Relaxed structures from a DFT study of Ca on In's site in In3AlAs4 (P-43m)

They can include metastable forms and reference structures, such as a clean host or a free molecule. Learned potentials proposed many of the starting structures, and made any amorphous part.

A periodic cell (Al6As24CaIn17, charge -1), relaxed in r2SCAN+rVV10:
48
Lattice="-5.9727 -5.9727 5.9727 -5.9727 5.9727 5.9727 -5.9727 0 -11.9455" pbc="T T T"
In -8.946 -0.039 -8.927
As -7.43 1.307 -7.31
In -8.971 -3.034 -5.97
In -8.949 2.938 -5.975
Al -6.017 -0.067 -5.911
As -10.497 -4.652 -4.625
As -7.437 -1.483 -4.481
As -10.526 1.431 -4.535
As -4.544 1.406 -4.54
Ca -11.951 -2.956 -2.973
In -8.957 0.022 -2.952
In -2.986 -0.009 -2.988
In -11.943 2.99 -2.984
In -5.996 -2.981 -2.911
As -4.54 -1.419 -1.405
As -13.362 1.431 -1.436
As -7.37 1.453 -1.425
As -10.521 4.539 -1.413
As -10.462 -1.308 -1.308
In -8.969 -2.956 0.026
Al -5.958 0.015 0.015
In -8.964 2.977 -0.005
Al -11.917 0.058 0.054
As -13.36 -1.444 1.415
As -4.49 1.419 1.418
As -7.403 4.552 1.405
As -7.387 -1.418 1.451
As -10.522 1.49 1.492
In -5.942 2.997 2.912
In -11.93 -2.981 2.967
In -5.98 -2.985 3.004
In -14.943 -0.034 2.951
In -8.955 0.017 2.987
As -7.396 -4.569 4.537
As -10.527 -1.414 4.523
As -7.389 1.493 4.479
As -4.556 -1.444 4.558
As -13.423 1.419 4.556
In -8.944 -2.958 5.942
Al -5.997 0.058 5.918
Al -5.925 5.909 5.915
Al -11.958 0.014 5.96
In -8.95 2.979 5.974
As -7.443 -1.318 7.278
As -10.539 1.45 7.396
As -7.391 4.536 7.386
In -8.948 0.018 8.918
As -10.473 -1.476 10.455

A periodic cell (Al6As24CaIn17, charge +1), relaxed in r2SCAN+rVV10:
48
Lattice="-5.9727 -5.9727 5.9727 -5.9727 5.9727 5.9727 -5.9727 0 -11.9455" pbc="T T T"
In -8.9 -0.047 -8.912
As -10.508 -1.477 -7.402
As -10.462 4.466 -7.411
As -7.386 1.313 -7.295
In -8.963 -3.055 -5.957
Al -5.966 -0.088 -5.893
In -8.901 2.937 -5.937
As -10.54 -4.58 -4.554
As -13.346 4.535 -4.562
As -7.432 -1.499 -4.491
As -10.502 1.409 -4.511
As -4.536 1.397 -4.518
Ca -12.287 -2.837 -3.175
In -2.982 -0.038 -2.988
In -5.986 2.938 -2.985
In -11.938 2.992 -2.985
In -5.998 -3.021 -2.93
In -8.978 -0.054 -2.934
As -10.569 -1.446 -1.41
As -4.55 -1.438 -1.424
As -13.335 1.408 -1.428
As -7.398 1.402 -1.413
As -10.508 4.52 -1.413
In -9.016 -2.992 -0.016
Al -17.84 -0.043 -0.02
Al -11.88 0.004 0.031
Al -5.972 -0.028 0.013
In -8.956 2.961 -0.01
As -7.436 -1.437 1.412
As -4.514 1.375 1.449
As -7.404 4.533 1.412
As -13.351 -1.422 1.453
As -10.516 1.462 1.469
In -5.939 3.005 2.912
In -6.019 -2.96 2.969
In -14.967 -0.005 2.968
In -8.952 0.01 2.97
As -7.352 -4.6 4.512
As -10.531 -1.411 4.522
As -7.402 1.491 4.479
As -13.414 1.401 4.565
In -8.986 -3.111 5.884
Al -5.894 0.1 5.856
Al -11.961 0.003 5.979
In -8.941 2.994 5.973
As -7.721 -1.086 6.995
As -10.553 1.481 7.382
In -9.013 0.068 8.991

A periodic cell (Al6As24CaIn17, charge +3), relaxed in r2SCAN+rVV10:
48
Lattice="-5.9727 -5.9727 5.9727 -5.9727 5.9727 5.9727 -5.9727 0 -11.9455" pbc="T T T"
In -8.98 -0.109 -8.924
As -7.592 1.113 -7.042
Al -5.777 -0.048 -5.878
In -8.964 -2.912 -5.824
In -9.023 2.957 -5.823
As -7.247 -1.457 -4.522
As -13.318 4.522 -4.486
As -10.544 1.367 -4.435
As -10.471 -3.964 -3.929
Ca -13.068 -3.009 -3.05
In -8.915 -0.161 -3.018
In -2.959 0.006 -3.021
In -6.004 2.919 -2.99
In -11.89 3.001 -2.895
As -10.493 -2.079 -2.062
As -7.415 1.344 -1.45
As -16.412 -1.43 -1.405
As -4.477 -1.401 -1.438
As -13.426 1.493 -1.388
As -10.419 4.553 -1.428
In -8.904 -3.016 -0.151
Al -5.92 0.004 -0.01
In -8.88 2.977 -0.04
Al -12.162 0.167 0.196
As -7.426 -1.407 1.334
As -10.427 -4.462 1.426
As -10.44 1.4 1.379
As -7.368 4.549 1.421
As -13.429 -1.425 1.497
As -4.466 1.437 1.464
In -6.012 -2.945 2.882
In -5.944 3.026 2.95
In -8.938 -0.042 2.957
In -11.852 2.938 3.019
In -14.896 0.132 3.073
As -7.343 -4.51 4.507
As -10.54 -1.445 4.482
As -7.392 1.468 4.463
As -4.572 -1.5 4.553
As -13.22 1.383 4.591
In -9.004 -3.027 5.849
Al -6.113 5.844 5.847
Al -5.883 0.108 5.861
In -8.899 3.012 5.935
Al -11.863 -0.033 6.004
As -7.675 -1.064 7.026
As -10.498 1.503 7.367
In -9.007 0.138 8.972

A periodic cell (Al6As24CaIn17, atomic moments summing to 0.5 μB), relaxed in r2SCAN+rVV10:
48
Lattice="-5.9727 -5.9727 5.9727 -5.9727 5.9727 5.9727 -5.9727 0 -11.9455" pbc="T T T"
In -8.926 -0.018 -8.963
As -7.382 1.367 -7.397
In -9.008 -3.065 -6.006
Al -6.037 -0.058 -5.966
In -8.951 2.915 -6.018
As -10.561 -4.619 -4.614
As -10.548 1.423 -4.567
As -7.441 -1.512 -4.545
As -4.581 1.378 -4.537
In -8.901 0.066 -3.057
In -2.986 -0.026 -3.001
In -11.948 2.989 -2.999
In -5.998 -2.965 -2.92
Ca -11.705 -2.813 -2.818
As -13.384 1.412 -1.476
As -4.536 -1.428 -1.416
As -7.368 1.461 -1.437
As -10.528 4.533 -1.432
As -10.223 -1.108 -1.095
Al -5.96 0.004 -0.007
In -8.97 2.982 -0.02
In -8.917 -3.082 0.068
Al -12.004 0.097 0.089
As -13.382 -1.469 1.404
As -7.383 -1.427 1.442
As -4.509 1.412 1.404
As -7.404 4.534 1.402
As -10.522 1.492 1.483
In -14.983 -0.038 2.908
In -5.942 2.982 2.92
In -11.91 -2.96 2.973
In -5.953 -3.007 2.99
In -8.96 0.006 2.978
As -7.398 -4.575 4.51
As -10.495 -1.431 4.539
As -4.541 -1.431 4.523
As -13.409 1.38 4.505
As -7.392 1.464 4.478
As -4.507 4.498 4.483
Al -11.956 -0.014 5.947
Al -6.015 0.011 5.913
Al -5.954 5.906 5.903
In -8.914 -2.991 5.961
In -8.954 2.957 5.961
As -7.374 -1.413 7.335
As -10.534 1.421 7.373
As -7.399 4.519 7.366
In -8.948 -0.033 8.877

A periodic cell (Al6As24CaIn17, charge +2, atomic moments summing to 1.6 μB), relaxed in r2SCAN+rVV10:
48
Lattice="-5.9727 -5.9727 5.9727 -5.9727 5.9727 5.9727 -5.9727 0 -11.9455" pbc="T T T"
As -7.61 1.185 -7.167
In -8.951 -2.974 -6.001
Al -5.932 -0.071 -5.883
In -9.029 3.009 -5.916
As -10.453 -4.641 -4.674
As -7.416 -1.472 -4.501
As -10.558 1.419 -4.503
As -4.546 1.434 -4.52
In -8.949 0.014 -2.981
In -2.982 -0.013 -2.998
In -11.967 3.015 -2.967
Ca -12.028 -3.051 -2.881
In -5.965 -2.995 -2.916
As -13.383 1.419 -1.451
As -4.538 -1.404 -1.421
As -7.395 1.449 -1.43
As -10.517 4.545 -1.424
As -10.431 -1.301 -1.282
In -8.948 -3.008 0.034
Al -5.976 0.009 -0.015
In -8.961 2.984 -0.011
Al -11.959 0.066 0.05
As -13.371 -1.432 1.423
As -7.396 -1.399 1.432
As -4.548 1.445 1.399
As -7.41 4.548 1.415
As -10.516 1.479 1.457
In -3.015 -0.041 2.899
In -5.985 2.988 2.938
In -11.946 -2.981 2.993
In -5.984 -2.986 2.959
In -14.945 -0.005 2.987
In -8.967 0.011 2.975
As -7.399 -4.542 4.512
As -10.53 -1.404 4.523
As -4.555 -1.422 4.533
As -7.417 1.465 4.504
As -4.533 4.521 4.495
As -13.39 1.417 4.552
In -8.966 -2.998 5.916
Al -5.975 0.057 5.918
Al -5.98 5.942 5.901
Al -11.958 -0.007 5.972
In -8.966 2.981 5.96
As -7.465 -1.337 7.265
As -10.535 1.446 7.377
As -7.388 4.534 7.366
In -8.971 0.014 8.92

A periodic cell (Al6As24CaIn17, atomic moments summing to 0.5 μB), relaxed in r2SCAN+rVV10:
48
Lattice="-5.9727 -5.9727 5.9727 -5.9727 5.9727 5.9727 -5.9727 0 -11.9455" pbc="T T T"
In -8.891 0.014 -8.943
As -7.329 1.401 -7.395
In -8.925 -2.988 -6.037
In -8.905 2.941 -6.011
Al -6.018 -0.027 -5.937
As -10.364 -4.752 -4.754
As -13.298 -1.414 -4.596
As -10.494 1.435 -4.568
As -13.347 4.537 -4.567
As -7.422 -1.468 -4.501
As -4.545 1.399 -4.524
Ca -11.585 -2.965 -2.98
In -14.86 -0.028 -3.043
In -2.962 -0.014 -2.99
In -8.921 0.062 -2.981
In -11.897 3.006 -3.016
In -5.967 -2.958 -2.923
As -13.324 1.432 -1.472
As -4.513 -1.417 -1.408
As -7.356 1.464 -1.413
As -10.517 4.544 -1.402
As -10.345 -1.205 -1.182
Al -5.938 0.011 0.004
In -8.946 2.99 0.005
In -8.928 -3.015 0.071
Al -11.942 0.1 0.097
As -13.342 -1.454 1.424
As -4.471 1.415 1.399
As -7.375 4.55 1.413
As -7.358 -1.419 1.452
As -10.489 1.495 1.505
In -5.918 2.971 2.91
In -11.895 -2.97 2.994
In -5.921 -3.004 2.984
In -14.907 -0.054 2.996
In -8.928 0.01 2.998
As -7.376 -4.553 4.515
As -10.481 -1.419 4.547
As -4.522 -1.41 4.52
As -7.365 1.478 4.494
As -13.378 1.426 4.552
Al -5.985 0.03 5.929
Al -5.954 5.882 5.863
In -8.894 -2.962 5.967
Al -11.922 0.003 5.967
In -8.93 2.977 5.968
As -10.48 1.422 7.392
As -10.446 -1.487 10.436

A periodic cell (Al6As24CaIn17, atomic moments summing to 0.5 μB), relaxed in r2SCAN+rVV10:
48
Lattice="-5.9727 -5.9727 5.9727 -5.9727 5.9727 5.9727 -5.9727 0 -11.9455" pbc="T T T"
As -7.617 1.147 -7.181
In -9.002 -3.048 -5.956
Al -5.95 -0.103 -5.91
In -9.005 2.999 -5.943
As -13.321 -1.429 -4.582
As -10.579 -4.572 -4.549
As -7.409 -1.516 -4.513
As -10.552 1.412 -4.535
As -4.538 1.409 -4.55
In -8.915 0.022 -3.03
In -2.982 -0.03 -3.006
In -11.964 2.974 -2.961
In -5.977 -3.01 -2.901
Ca -12.003 -3.021 -2.675
As -4.532 -1.431 -1.417
As -13.401 1.411 -1.439
As -7.368 1.439 -1.439
As -10.498 4.527 -1.443
As -10.358 -1.241 -1.27
In -8.925 -2.996 0.027
Al -5.954 -0.001 -0.004
Al -11.938 0.07 0.04
In -8.948 2.971 -0.016
As -13.346 -1.446 1.408
As -7.365 -1.432 1.445
As -4.511 1.43 1.404
As -7.39 4.524 1.411
As -10.512 1.478 1.466
In -3.029 -0.101 2.939
In -14.959 -0.014 2.907
In -11.919 -2.988 2.978
In -5.979 -3.04 2.99
In -8.958 -0.006 2.963
In -5.953 2.967 2.951
As -7.417 -4.583 4.53
As -4.579 -1.484 4.545
As -10.5 -1.433 4.527
As -13.412 1.383 4.539
As -7.398 1.441 4.494
Al -6.007 0.004 5.928
In -8.912 -2.96 5.96
Al -11.947 -0.019 5.952
In -8.947 2.964 5.958
As -10.524 1.422 7.371
As -7.377 4.512 7.374
In -8.929 -0.019 8.872
As -10.491 -1.445 10.456
Al -11.908 -0.027 11.907

A periodic cell (Al12As48CaIn35, atomic moments summing to 0.6 μB), relaxed in r2SCAN+rVV10:
96
Lattice="5.9727 11.9455 5.9727 5.9727 5.9727 -11.9455 -5.9727 11.9455 -5.9727" pbc="T T T"
In 2.988 11.968 -14.92
In 0.004 14.952 -14.924
As 1.429 16.511 -13.365
As 4.519 19.362 -13.363
Al 5.943 11.983 -11.958
In 3.012 9.007 -11.938
Al 0.012 11.952 -11.939
In -2.98 14.938 -11.929
In 2.985 14.95 -11.944
Al -0.028 17.879 -11.883
Al 5.955 17.933 -11.939
In 2.98 20.962 -11.925
Al 5.979 23.903 -11.933
As 4.542 10.586 -10.564
As 1.433 13.386 -10.517
As 7.396 13.381 -10.513
As -1.436 16.453 -10.452
As 4.536 16.502 -10.503
As 1.425 19.357 -10.517
As 7.39 19.355 -10.513
As 4.562 22.48 -10.489
In 0.024 8.968 -8.95
In -2.97 11.962 -8.959
In 3.016 11.965 -8.985
In 8.959 17.935 -8.954
In 2.985 5.974 -8.924
Ca 6.026 8.891 -8.943
In 8.948 11.978 -8.909
In 0.025 14.922 -8.939
In 5.969 14.938 -8.948
In 2.983 17.945 -8.95
In 5.978 20.915 -8.943
In 2.991 23.914 -8.948
As 1.461 10.529 -7.406
As -1.396 13.366 -7.403
As 4.55 13.38 -7.38
As 1.435 16.499 -7.395
As 7.406 16.497 -7.397
As 4.557 19.348 -7.387
As 10.52 19.342 -7.391
As 1.432 22.471 -7.4
As 7.402 22.471 -7.404
As 4.555 25.33 -7.388
As 4.48 7.298 -7.271
As 7.429 10.627 -7.303
In -2.974 8.969 -5.976
Al 0.025 11.947 -5.971
In -2.972 14.931 -5.995
In 2.996 14.948 -5.966
In 8.968 14.944 -5.96
Al -0.013 17.907 -5.967
Al 5.991 17.926 -5.953
In 2.995 20.915 -5.972
Al 0.002 5.983 -5.947
In 2.991 8.961 -5.95
Al 6.008 11.999 -5.913
As -4.452 13.249 -4.687
As -1.398 10.511 -4.554
As 1.434 19.335 -4.568
As 1.423 7.41 -4.518
As 4.543 10.54 -4.53
As 1.428 13.394 -4.537
As 7.4 13.437 -4.486
As -1.458 16.504 -4.528
As 4.547 16.505 -4.528
As 10.521 16.507 -4.541
As 7.43 19.36 -4.541
As 4.557 22.466 -4.539
In 0.001 2.991 -2.971
In 2.982 5.98 -2.971
In 0.009 8.984 -2.983
In 5.969 8.966 -2.982
In -2.972 11.938 -3.007
In 2.981 11.96 -2.976
In -0.02 14.942 -2.979
In 2.986 17.935 -2.978
In 0.007 20.889 -3.02
In 5.953 14.96 -2.936
As 1.449 22.422 -1.49
As 1.421 4.559 -1.419
As -1.427 7.443 -1.446
As 4.542 7.409 -1.417
As 1.422 10.537 -1.417
As 4.534 13.373 -1.404
As 1.425 16.499 -1.428
As 7.39 16.492 -1.398
As 4.56 19.349 -1.424
As -1.404 19.372 -1.42
Al 0.033 23.839 -0.053
In 2.975 8.967 0.008
Al 5.975 11.943 0.011
In 2.98 14.945 0.012
As 4.535 10.523 1.432
As 7.399 13.378 1.434
As 4.538 16.497 1.446
As 1.435 19.365 1.431

A periodic cell (Al12As48CaIn35, charge -1), relaxed in r2SCAN+rVV10:
96
Lattice="5.9727 11.9455 5.9727 5.9727 5.9727 -11.9455 -5.9727 11.9455 -5.9727" pbc="T T T"
In 2.981 11.951 -14.929
In 0.002 14.943 -14.932
As 1.426 16.498 -13.368
As 4.514 19.347 -13.378
In 2.996 8.987 -11.955
In 2.979 14.932 -11.955
Al 5.952 17.921 -11.953
Al 0.003 11.946 -11.948
In -2.987 14.929 -11.937
Al -0.033 17.871 -11.901
In 2.979 20.937 -11.936
As 4.509 10.608 -10.612
As 1.419 13.385 -10.524
As -1.432 16.445 -10.468
As 4.538 16.486 -10.516
As 1.426 19.339 -10.521
As 7.387 19.338 -10.519
As 4.56 22.467 -10.505
In 0.023 8.955 -8.958
Ca 5.981 8.954 -8.953
In -2.973 11.943 -8.965
In 2.996 11.954 -8.995
In 5.97 14.923 -8.959
In 2.982 17.921 -8.959
In 5.97 20.903 -8.957
In 2.988 23.899 -8.959
In 2.991 5.956 -8.926
In 8.955 11.96 -8.929
In 0.011 14.91 -8.943
As 1.465 10.508 -7.406
As -1.401 13.353 -7.408
As 4.546 13.368 -7.393
As 1.431 16.484 -7.398
As 7.402 16.484 -7.401
As 4.55 19.338 -7.396
As 1.428 22.46 -7.404
As 7.388 22.462 -7.413
As 4.547 25.324 -7.399
As 4.504 7.297 -7.302
As 7.442 10.623 -7.3
Al -0.004 5.975 -5.954
In 2.994 8.919 -5.959
In -2.98 8.958 -5.981
Al 0.024 11.929 -5.985
In -2.987 14.89 -5.99
In 2.994 14.93 -5.973
In 8.966 14.931 -5.964
Al -0.017 17.896 -5.98
Al 5.988 17.918 -5.962
In 2.99 20.901 -5.977
Al 6.005 11.99 -5.924
As -4.504 13.271 -4.65
As -1.407 10.513 -4.565
As 10.523 16.497 -4.553
As 1.428 19.321 -4.571
As 1.415 7.4 -4.52
As 4.545 10.523 -4.548
As 1.428 13.376 -4.544
As 7.396 13.427 -4.49
As -1.457 16.485 -4.546
As 4.546 16.494 -4.54
As 7.429 19.343 -4.542
As 4.556 22.454 -4.548
In -0.001 2.983 -2.977
In 2.978 5.961 -2.982
In 0.001 8.98 -3.001
In 5.969 8.955 -2.994
In -2.991 11.931 -3.026
In 2.983 11.938 -2.989
In -0.022 14.928 -2.991
In 2.984 17.919 -2.985
In 0.008 20.884 -3.026
In 5.953 14.953 -2.944
As -1.434 7.444 -1.468
As 1.441 22.417 -1.485
As 1.424 4.544 -1.419
As 4.538 7.399 -1.431
As 1.42 10.525 -1.426
As 4.529 13.365 -1.418
As 1.42 16.486 -1.432
As 7.385 16.488 -1.401
As 4.552 19.343 -1.431
As -1.409 19.366 -1.434
Al -0.034 6.009 -0.042
In 2.974 8.955 -0.003
Al 5.972 11.94 0.002
In 2.975 14.929 0.006
Al 0.001 17.924 -0.001
Al 0.036 23.84 -0.05
As 1.422 7.395 1.421
As 4.537 10.513 1.419
As 7.399 13.367 1.431
As 4.537 16.485 1.435
As 1.429 19.352 1.425
In 2.985 11.946 2.986
As 4.545 13.361 4.546

A periodic cell (Al6As24CaIn17, net moment 1 μB), relaxed in HSE06:
48
Lattice="-5.9727 -5.9727 5.9727 -5.9727 5.9727 5.9727 -5.9727 0 -11.9455" pbc="T T T"
In -8.928 -0.019 -8.957
As -7.385 1.367 -7.391
In -9.005 -3.067 -6.004
Al -6.036 -0.059 -5.967
In -8.954 2.914 -6.019
As -10.555 -4.613 -4.606
As -10.549 1.425 -4.565
As -7.436 -1.517 -4.543
As -4.579 1.379 -4.537
In -8.898 0.066 -3.067
In -2.982 -0.023 -2.998
In -11.95 2.99 -3.001
In -5.994 -2.972 -2.924
Ca -11.725 -2.822 -2.825
As -13.385 1.414 -1.481
As -4.532 -1.432 -1.419
As -7.378 1.456 -1.437
As -10.527 4.535 -1.44
As -10.22 -1.109 -1.097
Al -5.955 0.005 -0.009
In -8.972 2.987 -0.021
In -8.913 -3.088 0.068
Al -12.011 0.098 0.089
As -13.383 -1.476 1.405
As -7.392 -1.422 1.436
As -4.503 1.413 1.404
As -7.406 4.533 1.403
As -10.516 1.484 1.478
In -14.979 -0.037 2.907
In -5.94 2.982 2.918
In -11.913 -2.966 2.972
In -5.963 -3.004 2.988
In -8.959 0.006 2.985
As -7.397 -4.571 4.517
As -10.499 -1.435 4.535
As -4.544 -1.441 4.525
As -13.407 1.378 4.503
As -7.391 1.469 4.477
As -4.507 4.497 4.481
Al -6.014 0.01 5.913
Al -5.946 5.912 5.91
In -8.913 -2.986 5.961
Al -11.953 -0.012 5.952
In -8.951 2.96 5.963
As -7.375 -1.409 7.335
As -10.532 1.428 7.38
As -7.4 4.525 7.371
In -8.948 -0.034 8.878

A periodic cell (Al6As24CaIn17, charge -1), relaxed in HSE06:
48
Lattice="-5.9727 -5.9727 5.9727 -5.9727 5.9727 5.9727 -5.9727 0 -11.9455" pbc="T T T"
In -8.946 -0.039 -8.927
As -7.43 1.307 -7.31
In -8.971 -3.034 -5.97
In -8.949 2.938 -5.975
Al -6.017 -0.067 -5.911
As -10.497 -4.652 -4.625
As -7.437 -1.483 -4.481
As -10.526 1.431 -4.535
As -4.544 1.406 -4.54
Ca -11.951 -2.956 -2.973
In -8.957 0.022 -2.952
In -2.986 -0.009 -2.988
In -11.943 2.99 -2.984
In -5.996 -2.981 -2.911
As -4.54 -1.419 -1.405
As -13.362 1.431 -1.436
As -7.37 1.453 -1.425
As -10.521 4.539 -1.413
As -10.462 -1.308 -1.308
In -8.969 -2.956 0.026
Al -5.958 0.015 0.015
In -8.964 2.977 -0.005
Al -11.917 0.058 0.054
As -13.36 -1.444 1.415
As -4.49 1.419 1.418
As -7.403 4.552 1.405
As -7.387 -1.418 1.451
As -10.522 1.49 1.492
In -5.942 2.997 2.912
In -11.93 -2.981 2.967
In -5.98 -2.985 3.004
In -14.943 -0.034 2.951
In -8.955 0.017 2.987
As -7.396 -4.569 4.537
As -10.527 -1.414 4.523
As -7.389 1.493 4.479
As -4.556 -1.444 4.558
As -13.423 1.419 4.556
In -8.944 -2.958 5.942
Al -5.997 0.058 5.918
Al -5.925 5.909 5.915
Al -11.958 0.014 5.96
In -8.95 2.979 5.974
As -7.443 -1.318 7.278
As -10.539 1.45 7.396
As -7.391 4.536 7.386
In -8.948 0.018 8.918
As -10.473 -1.476 10.455

A periodic cell (Al6As24CaIn17, net moment 1 μB), relaxed in HSE06:
48
Lattice="-5.9727 -5.9727 5.9727 -5.9727 5.9727 5.9727 -5.9727 0 -11.9455" pbc="T T T"
In -8.895 -0.037 -8.89
As -10.491 -1.472 -7.388
As -7.345 1.362 -7.353
As -10.471 4.46 -7.401
In -8.892 2.907 -5.952
Al -11.874 5.922 -5.98
In -8.948 -3.054 -5.936
Al -5.986 -0.057 -5.918
As -10.522 -4.595 -4.559
As -7.422 -1.474 -4.489
As -10.483 1.418 -4.5
As -4.535 1.404 -4.521
As -13.348 4.532 -4.539
Ca -12.156 -2.803 -3.155
In -2.977 -0.021 -2.982
In -11.924 2.988 -2.979
In -5.966 2.976 -2.992
In -5.987 -2.988 -2.927
In -8.949 -0.032 -2.913
In -14.987 0.07 -2.91
As -10.522 -1.402 -1.365
As -4.526 -1.436 -1.408
As -13.327 1.425 -1.415
As -7.369 1.431 -1.413
As -10.503 4.526 -1.405
In -8.99 -2.988 0.004
Al -5.953 -0.009 0.018
In -8.951 2.963 0
Al -11.889 0.012 0.056
As -13.362 -1.435 1.444
As -7.406 -1.435 1.431
As -7.4 4.538 1.419
As -4.497 1.38 1.466
As -10.51 1.472 1.488
In -5.936 3.001 2.924
In -5.989 -2.965 2.992
In -14.953 -0.014 2.978
In -8.943 0.008 2.978
As -7.356 -4.587 4.529
As -10.513 -1.412 4.531
As -7.388 1.48 4.497
As -13.4 1.416 4.558
In -8.998 -3.083 5.894
Al -5.879 0.101 5.878
Al -11.956 0.006 5.978
In -8.933 2.99 5.986
As -7.694 -1.098 7.058
As -10.526 1.458 7.401

A periodic cell (Al6As24CaIn17, charge +1), relaxed in HSE06:
48
Lattice="-5.9727 -5.9727 5.9727 -5.9727 5.9727 5.9727 -5.9727 0 -11.9455" pbc="T T T"
In -8.908 -0.046 -8.913
As -10.512 -1.481 -7.4
As -10.47 4.464 -7.414
As -7.398 1.316 -7.3
In -8.961 -3.052 -5.957
Al -5.972 -0.082 -5.899
In -8.908 2.938 -5.941
As -10.532 -4.585 -4.562
As -13.348 4.535 -4.554
As -7.434 -1.497 -4.489
As -10.504 1.408 -4.508
As -4.536 1.399 -4.525
Ca -12.263 -2.848 -3.166
In -2.983 -0.034 -2.992
In -5.971 2.941 -2.982
In -11.934 2.995 -2.981
In -5.999 -3.016 -2.927
In -8.978 -0.053 -2.932
As -10.566 -1.442 -1.407
As -4.545 -1.436 -1.426
As -13.335 1.41 -1.432
As -7.396 1.409 -1.42
As -10.507 4.525 -1.415
In -9.015 -2.987 -0.015
Al -17.845 -0.043 -0.019
Al -11.88 0.006 0.032
Al -5.975 -0.028 0.008
In -8.958 2.961 -0.012
As -7.43 -1.442 1.417
As -4.519 1.374 1.448
As -7.407 4.528 1.416
As -13.344 -1.433 1.451
As -10.52 1.469 1.472
In -5.942 2.998 2.914
In -6.012 -2.968 2.97
In -14.964 -0.009 2.964
In -8.949 0.013 2.962
As -7.354 -4.601 4.509
As -10.516 -1.399 4.534
As -7.41 1.489 4.482
As -13.42 1.405 4.56
In -8.986 -3.12 5.887
Al -5.899 0.1 5.857
Al -11.97 0.005 5.981
In -8.94 2.997 5.973
As -7.729 -1.091 6.998
As -10.543 1.473 7.379
In -9.016 0.066 8.996

A periodic cell (Al6As24CaIn17, charge +1), relaxed in HSE06:
48
Lattice="-5.9727 -5.9727 5.9727 -5.9727 5.9727 5.9727 -5.9727 0 -11.9455" pbc="T T T"
As -10.494 -1.474 -7.397
As -7.545 1.198 -7.173
In -8.957 -3.055 -5.941
Al -5.903 -0.105 -5.876
In -8.957 3.027 -5.897
As -10.559 -4.57 -4.544
As -7.432 -1.478 -4.503
As -10.497 1.407 -4.511
As -4.517 1.418 -4.522
Ca -12.299 -2.921 -3.075
In -2.969 -0.028 -2.993
In -11.942 2.989 -2.984
In -5.983 2.956 -2.994
In -5.972 -2.999 -2.942
In -8.971 -0.054 -2.932
As -10.568 -1.447 -1.399
As -4.53 -1.431 -1.428
As -13.346 1.42 -1.427
As -7.395 1.41 -1.428
As -10.49 4.52 -1.436
In -8.983 -2.985 -0.015
Al -17.849 -0.028 -0.027
Al -11.894 0.013 0.024
Al -5.971 -0.025 -0.007
In -8.949 2.958 -0.009
As -7.421 -1.429 1.416
As -4.522 1.395 1.427
As -7.403 4.538 1.398
As -13.345 -1.41 1.453
As -10.514 1.461 1.456
In -2.969 -0.089 2.939
In -5.957 2.996 2.91
In -5.998 -2.962 2.965
In -14.952 0.015 2.966
In -8.964 0 2.965
As -7.357 -4.581 4.513
As -10.527 -1.427 4.516
As -13.397 1.425 4.546
As -7.401 1.475 4.47
As -4.516 4.486 4.505
In -8.997 -3.082 5.868
Al -5.899 0.105 5.852
Al -11.957 0.003 5.961
In -8.953 2.981 5.955
As -7.655 -1.135 7.07
As -10.538 1.46 7.384
As -7.362 4.514 7.362
In -9.01 0.08 8.999

A periodic cell (Al6As24CaIn17, charge +3), relaxed in HSE06:
48
Lattice="-5.9727 -5.9727 5.9727 -5.9727 5.9727 5.9727 -5.9727 0 -11.9455" pbc="T T T"
As -7.617 1.121 -7.055
Al -5.785 -0.037 -5.892
In -8.954 -2.897 -5.819
In -9.033 2.968 -5.827
As -7.238 -1.445 -4.529
As -13.336 4.511 -4.479
As -10.537 1.357 -4.438
As -10.421 -3.961 -3.918
Ca -12.997 -2.994 -3.039
In -8.904 -0.167 -3.022
In -2.967 -0.001 -3.031
In -5.981 2.92 -2.984
In -11.877 3.002 -2.906
As -10.434 -2.12 -2.088
As -7.424 1.355 -1.459
As -16.424 -1.438 -1.411
As -4.478 -1.402 -1.438
As -13.429 1.51 -1.394
As -10.423 4.561 -1.438
In -8.886 -3.04 -0.151
Al -5.937 -0.001 -0.02
In -8.893 2.979 -0.046
Al -12.21 0.232 0.256
As -7.43 -1.42 1.336
As -10.427 -4.464 1.419
As -10.439 1.42 1.399
As -7.377 4.537 1.42
As -13.425 -1.438 1.504
As -4.488 1.435 1.455
In -5.998 -2.94 2.891
In -5.949 3.018 2.948
In -3.026 -0.095 3.001
In -8.933 -0.044 2.952
In -11.857 2.952 3.024
In -14.879 0.126 3.081
As -7.357 -4.506 4.491
As -10.518 -1.443 4.492
As -7.403 1.473 4.458
As -4.566 -1.489 4.567
As -13.199 1.373 4.592
Al -6.162 5.809 5.812
In -9.007 -3.042 5.862
Al -5.902 0.118 5.858
In -8.912 3.005 5.937
Al -11.861 -0.043 6.014
As -7.69 -1.068 7.036
As -10.492 1.493 7.377
In -9.014 0.134 8.991

A periodic cell (Al6As24CaIn17, net moment 1 μB), relaxed in DD-RSH-CAM:
48
Lattice="-5.9727 -5.9727 5.9727 -5.9727 5.9727 5.9727 -5.9727 0 -11.9455" pbc="T T T"
In -8.926 -0.017 -8.957
As -7.376 1.37 -7.395
In -9.008 -3.068 -6.003
Al -6.037 -0.058 -5.969
In -8.953 2.913 -6.02
As -10.565 -4.61 -4.603
As -10.553 1.423 -4.568
As -7.435 -1.516 -4.547
As -4.584 1.375 -4.54
In -8.901 0.063 -3.067
In -2.983 -0.023 -2.999
In -11.95 2.991 -3
In -5.995 -2.971 -2.922
Ca -11.717 -2.816 -2.818
As -13.383 1.411 -1.479
As -4.534 -1.429 -1.415
As -7.375 1.453 -1.436
As -10.529 4.539 -1.437
As -10.223 -1.107 -1.095
Al -5.957 0.005 -0.009
In -8.972 2.985 -0.022
In -8.917 -3.089 0.065
Al -12.011 0.096 0.087
As -13.381 -1.475 1.401
As -7.39 -1.421 1.431
As -4.504 1.409 1.401
As -7.404 4.536 1.399
As -10.521 1.483 1.476
In -14.981 -0.036 2.905
In -5.939 2.983 2.917
In -11.912 -2.965 2.972
In -5.963 -3.003 2.989
In -8.959 0.006 2.983
As -7.395 -4.575 4.519
As -10.5 -1.432 4.54
As -4.546 -1.436 4.528
As -13.406 1.373 4.504
As -7.388 1.466 4.479
As -4.508 4.501 4.484
Al -6.015 0.01 5.914
Al -5.947 5.912 5.91
In -8.911 -2.986 5.963
Al -11.953 -0.012 5.951
In -8.951 2.959 5.964
As -7.365 -1.413 7.339
As -10.536 1.424 7.378
As -7.398 4.528 7.369
In -8.947 -0.035 8.877
